Computed values

## C10H10K2O8S2 [#14]
r²SCAN+rVV10 results
stiffness matrix element C44: 7.2 GPa
stiffness matrix element C55: 11.4 GPa
stiffness matrix element C66: 8.1 GPa
stiffness matrix element C15: -13.1 GPa
stiffness matrix element C25: 0.7 GPa
stiffness matrix element C35: -4.7 GPa